Crystal	Symmetry	Case	Functional	Remark	Result
cubic BAs	-	Ru substitutional on B, charge state +1, free-carrier scattering neglected, defect concentration 1 × 10²⁰ cm⁻³	HSE06 (partly with r2SCAN force constants) + T-matrix and Boltzmann transport	the same calculation in r2SCAN missed its lab check on dopants that give free carriers; from a small supercell, whose images affect the defect strongly	avg. phonon-defect relaxation rate 1/τ_def (f = 1.5 THz) 0.66 ns⁻¹; avg. phonon-defect relaxation rate 1/τ_def (f = 2 THz) 3.5 ns⁻¹; avg. phonon-defect relaxation rate 1/τ_def (f = 3 THz) 290 ns⁻¹; avg. phonon-defect relaxation rate 1/τ_def (f = 4 THz) 56 ns⁻¹; avg. phonon-defect relaxation rate 1/τ_def (f = 6 THz) 61 ns⁻¹; avg. phonon-defect relaxation rate 1/τ_def (f = 8 THz) 31 ns⁻¹
diamond-cubic Ge	Fd-3m	O on Ge's site, neutral, O relaxed off the site, 1e20 defects/cm³	r2SCAN + T-matrix and Boltzmann transport	this method missed its lab check; rough, as an atom is too loosely held to be harmonic; sensitive to a small gap between the defect's levels	avg. phonon-defect relaxation rate 1/τ_def (f = 0.5 THz) 0.28 ns⁻¹; avg. phonon-defect relaxation rate 1/τ_def (f = 1 THz) 7.2 ns⁻¹; avg. phonon-defect relaxation rate 1/τ_def (f = 1.5 THz) 130 ns⁻¹; avg. phonon-defect relaxation rate 1/τ_def (f = 2 THz) 100 ns⁻¹; avg. phonon-defect relaxation rate 1/τ_def (f = 3 THz) 100 ns⁻¹; avg. phonon-defect relaxation rate 1/τ_def (f = 4 THz) 98 ns⁻¹
diamond cubic Si	-	substitutional Rh, charge state +1, free-carrier scattering neglected, defect concentration 1 × 10²⁰ cm⁻³	PBEsol (partly with r2SCAN force constants) + T-matrix and Boltzmann transport	the same calculation in r2SCAN missed its lab check on dopants that give free carriers; from a small supercell, whose images affect the defect strongly	avg. phonon-defect relaxation rate 1/τ_def (f = 1 THz) 0.40 ns⁻¹; avg. phonon-defect relaxation rate 1/τ_def (f = 1.5 THz) 3.4 ns⁻¹; avg. phonon-defect relaxation rate 1/τ_def (f = 2 THz) 47 ns⁻¹; avg. phonon-defect relaxation rate 1/τ_def (f = 3 THz) 62 ns⁻¹; avg. phonon-defect relaxation rate 1/τ_def (f = 4 THz) 73 ns⁻¹; avg. phonon-defect relaxation rate 1/τ_def (f = 6 THz) 89 ns⁻¹
C	Fd-3m	F on C's site, charge -1, 2 unpaired electrons, no free-carrier scattering, 1e20 defects/cm³	r2SCAN + T-matrix and Boltzmann transport	this method missed its lab check on dopants that give free carriers; leaves out scattering by the defect's spin or reorientation	avg. phonon-defect relaxation rate 1/τ_def (f = 4 THz) 0.73 ns⁻¹; avg. phonon-defect relaxation rate 1/τ_def (f = 6 THz) 17 ns⁻¹; avg. phonon-defect relaxation rate 1/τ_def (f = 8 THz) 67 ns⁻¹; avg. phonon-defect relaxation rate 1/τ_def (f = 12 THz) 150 ns⁻¹; avg. phonon-defect relaxation rate 1/τ_def (f = 16 THz) 130 ns⁻¹; avg. phonon-defect relaxation rate 1/τ_def (f = 24 THz) 120 ns⁻¹
4H-SiC	P63mc	interstitial Fe, 4H polytype, charge +2, no free-carrier scattering, 1e20 defects/cm³	PBEsol (partly with r2SCAN force constants) + T-matrix and Boltzmann transport	the same calculation in r2SCAN missed its lab check on dopants that give free carriers; the defect's scattering is probably a little low	avg. phonon-defect relaxation rate 1/τ_def (f = 2 THz) 0.39 ns⁻¹; avg. phonon-defect relaxation rate 1/τ_def (f = 3 THz) 2.2 ns⁻¹; avg. phonon-defect relaxation rate 1/τ_def (f = 4 THz) 7.5 ns⁻¹; avg. phonon-defect relaxation rate 1/τ_def (f = 6 THz) 45 ns⁻¹; avg. phonon-defect relaxation rate 1/τ_def (f = 8 THz) 130 ns⁻¹; avg. phonon-defect relaxation rate 1/τ_def (f = 12 THz) 120 ns⁻¹
zinc blende InAs	F-43m, No. 216	B substitutional on As, charge state -2, free-carrier scattering neglected, defect concentration 1 × 10²⁰ cm⁻³	HSE06 (partly with r2SCAN force constants) + T-matrix and Boltzmann transport	the same calculation in r2SCAN missed its lab check on dopants that give free carriers; the defect's scattering is probably a little low	avg. phonon-defect relaxation rate 1/τ_def (f = 0.5 THz) 0.033 ns⁻¹; avg. phonon-defect relaxation rate 1/τ_def (f = 1 THz) 0.77 ns⁻¹; avg. phonon-defect relaxation rate 1/τ_def (f = 1.5 THz) 14 ns⁻¹; avg. phonon-defect relaxation rate 1/τ_def (f = 2 THz) 63 ns⁻¹
BN	F-43m	interstitial O, neutral, 1e20 defects/cm³	r2SCAN + T-matrix and Boltzmann transport	this method missed its lab check	avg. phonon-defect relaxation rate 1/τ_def (f = 3 THz) 0.25 ns⁻¹; avg. phonon-defect relaxation rate 1/τ_def (f = 4 THz) 0.96 ns⁻¹; avg. phonon-defect relaxation rate 1/τ_def (f = 6 THz) 12 ns⁻¹; avg. phonon-defect relaxation rate 1/τ_def (f = 8 THz) 180 ns⁻¹; avg. phonon-defect relaxation rate 1/τ_def (f = 12 THz) 91 ns⁻¹; avg. phonon-defect relaxation rate 1/τ_def (f = 16 THz) 100 ns⁻¹
rutile SnO2	P42/mnm, No. 136	Y substitutional on Sn, charge state -1, free-carrier scattering neglected, defect concentration 1 × 10²⁰ cm⁻³	r2SCAN + T-matrix and Boltzmann transport	this method missed its lab check on dopants that give free carriers; the defect's scattering is probably a little low	avg. phonon-defect relaxation rate 1/τ_def (f = 1.5 THz) 0.51 ns⁻¹; avg. phonon-defect relaxation rate 1/τ_def (f = 2 THz) 3.8 ns⁻¹; avg. phonon-defect relaxation rate 1/τ_def (f = 3 THz) 39 ns⁻¹; avg. phonon-defect relaxation rate 1/τ_def (f = 4 THz) 31 ns⁻¹; avg. phonon-defect relaxation rate 1/τ_def (f = 6 THz) 51 ns⁻¹; avg. phonon-defect relaxation rate 1/τ_def (f = 8 THz) 55 ns⁻¹
zinc blende InP	F-43m, No. 216	Sb substitutional on In, charge state +2, free-carrier scattering neglected, defect concentration 1 × 10²⁰ cm⁻³	HSE06 (partly with r2SCAN force constants) + T-matrix and Boltzmann transport	the same calculation in r2SCAN missed its lab check on dopants that give free carriers; the defect's scattering is probably a little low	avg. phonon-defect relaxation rate 1/τ_def (f = 0.5 THz) 0.0060 ns⁻¹; avg. phonon-defect relaxation rate 1/τ_def (f = 1 THz) 0.11 ns⁻¹; avg. phonon-defect relaxation rate 1/τ_def (f = 1.5 THz) 2.4 ns⁻¹; avg. phonon-defect relaxation rate 1/τ_def (f = 2 THz) 37 ns⁻¹; avg. phonon-defect relaxation rate 1/τ_def (f = 3 THz) 38 ns⁻¹
cubic GaP	-	Si substitutional on Ga, charge state +1, free-carrier scattering neglected, defect concentration 1 × 10²⁰ cm⁻³	PBEsol (partly with r2SCAN force constants) + T-matrix and Boltzmann transport	the same calculation in r2SCAN missed its lab check on dopants that give free carriers; the defect's scattering is probably a little low	avg. phonon-defect relaxation rate 1/τ_def (f = 0.5 THz) 0.0049 ns⁻¹; avg. phonon-defect relaxation rate 1/τ_def (f = 1 THz) 0.089 ns⁻¹; avg. phonon-defect relaxation rate 1/τ_def (f = 1.5 THz) 0.57 ns⁻¹; avg. phonon-defect relaxation rate 1/τ_def (f = 2 THz) 2.8 ns⁻¹; avg. phonon-defect relaxation rate 1/τ_def (f = 3 THz) 31 ns⁻¹
cubic magnesium oxide MgO	Fm-3m, No. 225	Ba substitutional on Mg, neutral point defects, number density 1·10²⁰ cm⁻³	r2SCAN + T-matrix and Boltzmann transport	this method missed its lab check	avg. phonon-defect relaxation rate 1/τ_def (f = 2 THz) 4.8 ns⁻¹; avg. phonon-defect relaxation rate 1/τ_def (f = 3 THz) 370 ns⁻¹; avg. phonon-defect relaxation rate 1/τ_def (f = 4 THz) 110 ns⁻¹; avg. phonon-defect relaxation rate 1/τ_def (f = 6 THz) 75 ns⁻¹; avg. phonon-defect relaxation rate 1/τ_def (f = 8 THz) 170 ns⁻¹; avg. phonon-defect relaxation rate 1/τ_def (f = 12 THz) 250 ns⁻¹
beta-Si3N4	P63/m, No. 176	Fe interstitial, charge state +1, 3 unpaired electrons, free-carrier scattering neglected, defect concentration 1 × 10²⁰ cm⁻³	PBEsol (partly with r2SCAN force constants) + T-matrix and Boltzmann transport	the same calculation in r2SCAN missed its lab check on dopants that give free carriers; the defect's scattering is probably a little low; leaves out scattering by the defect's spin or reorientation; this method makes the pure crystal's conductivity far too high	avg. phonon-defect relaxation rate 1/τ_def (f = 2 THz) 1.1 ns⁻¹; avg. phonon-defect relaxation rate 1/τ_def (f = 3 THz) 15 ns⁻¹; avg. phonon-defect relaxation rate 1/τ_def (f = 4 THz) 150 ns⁻¹; avg. phonon-defect relaxation rate 1/τ_def (f = 6 THz) 11 ns⁻¹; avg. phonon-defect relaxation rate 1/τ_def (f = 8 THz) 29 ns⁻¹; avg. phonon-defect relaxation rate 1/τ_def (f = 12 THz) 34 ns⁻¹
β-Ga2O3	C2/m	Al on Ga's site, tetrahedral Ga site, neutral, 1e20 defects/cm³	HSE06 (partly with r2SCAN force constants) + T-matrix and Boltzmann transport	the same calculation in r2SCAN missed its lab check; the longest shear waves are probably too slow	avg. phonon-defect relaxation rate 1/τ_def (f = 1 THz) 0.037 ns⁻¹
B4 ZnO	-	B substitutional on Zn, charge state +1, free-carrier scattering neglected, defect concentration 1 × 10²⁰ cm⁻³	r2SCAN + T-matrix and Boltzmann transport	this method missed its lab check on dopants that give free carriers; the defect's scattering is probably a little low	avg. phonon-defect relaxation rate 1/τ_def (f = 1.5 THz) 2.9 ns⁻¹; avg. phonon-defect relaxation rate 1/τ_def (f = 2 THz) 7.2 ns⁻¹; avg. phonon-defect relaxation rate 1/τ_def (f = 3 THz) 41 ns⁻¹; avg. phonon-defect relaxation rate 1/τ_def (f = 4 THz) 60 ns⁻¹
bixbyite In2O3	Ia-3	Cr on In's site, C2-symmetric In site, charge +1, 2 unpaired electrons, no free-carrier scattering, 1e20 defects/cm³	r2SCAN + T-matrix and Boltzmann transport	this method missed its lab check on dopants that give free carriers; the defect's scattering is probably a little low; leaves out scattering by the defect's spin or reorientation	avg. phonon-defect relaxation rate 1/τ_def (f = 0.5 THz) 0.012 ns⁻¹; avg. phonon-defect relaxation rate 1/τ_def (f = 1 THz) 0.21 ns⁻¹; avg. phonon-defect relaxation rate 1/τ_def (f = 1.5 THz) 1.1 ns⁻¹; avg. phonon-defect relaxation rate 1/τ_def (f = 2 THz) 4.0 ns⁻¹; avg. phonon-defect relaxation rate 1/τ_def (f = 3 THz) 28 ns⁻¹; avg. phonon-defect relaxation rate 1/τ_def (f = 4 THz) 52 ns⁻¹
wurtzite AlN	P63mc	Ta on Al's site, charge +2, no free-carrier scattering, 1e20 defects/cm³	r2SCAN + T-matrix and Boltzmann transport	this method missed its lab check on dopants that give free carriers; the defect's scattering is probably a little low	avg. phonon-defect relaxation rate 1/τ_def (f = 2 THz) 8.1 ns⁻¹; avg. phonon-defect relaxation rate 1/τ_def (f = 3 THz) 200 ns⁻¹; avg. phonon-defect relaxation rate 1/τ_def (f = 4 THz) 460 ns⁻¹; avg. phonon-defect relaxation rate 1/τ_def (f = 6 THz) 120 ns⁻¹; avg. phonon-defect relaxation rate 1/τ_def (f = 8 THz) 92 ns⁻¹; avg. phonon-defect relaxation rate 1/τ_def (f = 12 THz) 110 ns⁻¹